DFT results

MgRh4Zn2Al (space group P4/mmm) | r²SCAN | average Bader charge of Mg: 1.60 e | average Bader charge of Rh: -1.09 e | average Bader charge of Zn: 0.39 e | average Bader charge of Al: 2.00 e
CoIr2 (space group Cmcm, no. 63) | r²SCAN | density of states at the Fermi level: 0.78 per eV per atom
CaAuZn2 (space group Cmcm, no. 63) | r²SCAN | formation energy per atom: -0.5 eV/atom
AuBi (space group P6_3/mmc, no. 194) | r²SCAN+rVV10 | cell volume per atom: 25 Å³ per atom
K2NpI6 (space group R-3) | r²SCAN+rVV10 shifted to the HSE06 gap | long-wavelength refractive index: 2.00 | high-frequency dielectric constant: 4.00 | refractive index at a wavelength of 589 nm: 2.14 | long-wavelength refractive-index anisotropy: 0.002 | birefringence value (Δn) at λ = 589 nm: 0.003 | photon energy hν at the 1 per micron onset of direct absorption: 2.49 eV
Ti2ZnN (space group R-3m, no. 166) | r²SCAN | ρλ product along the least favorable axis: 15.3 ×10⁻¹⁶ Ω m²
K3CdCl5 (space group I4/mcm, no. 140) | r²SCAN+rVV10 | in-plane (ab) hole effective mass: 5.6 m₀ | m_h* along c: 17 m₀
Co3Ge (space group Fm-3m) | r²SCAN | formation energy per atom: 0.0 eV/atom
Fr2NbAtBr5 (space group I4mm, no. 107) | HSE06 | highest Nb on-site moment magnitude within atom-centered spheres: 0.70 Bohr magnetons
Nb5Al4 (space group P6_3/mcm, no. 193) | r²SCAN | incompressibility: 158 GPa
Ni4GaP (space group Pmc21) | r²SCAN | Ni 3d contribution to N(E_F) in states per eV per Ni atom: 0.28 | Ga 4s contribution to N(E_F) in states per eV per Ga atom: 0.047 | Ga 4p contribution to N(E_F) in states per eV per Ga atom: 0.17 | P 3p contribution to N(E_F) in states per eV per P atom: 0.25
Hf2MoRu (space group P4/mmm, no. 123) | r²SCAN | ε_2 at 3 eV excluding the intraband (Drude) term: 14 | ε_2 at 5 eV excluding the intraband (Drude) term: 13